Calculated properties

Compound; Symmetry; Method; Result
Sr3PdSn3; C2/m; r²SCAN; total DOS at the Fermi energy calculated with SOC 0.35 per eV per atom
RuTa3S6; P6_322; r²SCAN; "total DOS at the Fermi energy calculated with SOC 0.36 per eV per atom; E_coh with spin-orbit coupling 5.76 eV atom⁻¹"